Simulation summary

compound  system  theory  remark  result
MoOF₄* dissociation to MoF₄* + O* at the (110) surface of molybdenum  -  RPBE//rev-vdW-DF2  the barrier may be too low, as DFT didn't follow the whole path; it probably has a faster way to split  activation energy (Ea) relative to the adsorbed reactant state 0.10 eV; transition-state energy relative to the gas-phase reactant -1.91 eV
reaction Ru(Me-amd)(CO)2* → Ru(Me-amd)(CO)* + CO* on Ru(10-15)  Me-amd: N,N'-dimethylacetamidinate  RPBE//rev-vdW-DF2  the top lies below the separated reactants or products  activation energy (Ea) relative to the adsorbed reactant state -0.04 eV